First-principles data

crystal  symmetry  case  method  result
HgSeTeZn  Pmm2, no. 25  -  PBE  mean atomic volume 30.0 Å^3/atom
Hf₂SSe₅Zr  P3m1, no. 156  +1.6% isotropic strain within the (0001) plane  LDA  strain energy per atom 5.132 meV atom⁻¹; mean in-plane stress (negative in compression) 2.247 GPa